Computed values

| Formula | Symmetry | Theory | Hill shear modulus [GPa] | Hill-averaged Young's modulus [GPa] | Hill-averaged Poisson ratio | Polycrystalline longitudinal sound velocity [km/s] | Transverse wave speed cT in a polycrystalline solid [km/s] | Debye temperature derived from elastic moduli [K] |
|---|---|---|---|---|---|---|---|---|
| Ti3MoN2 | #44 | PET-MAD-S 1.6 (machine-learned potential) | 103.2 | 264.9 | 0.284 | 7.534 | 4.137 | 595.0 |